Simulation summary

[r2SCAN] TiMnFePt [#216], +0.75% (001) biaxial strain (remark: doubtful): net spin moment = 1.26 μB/atom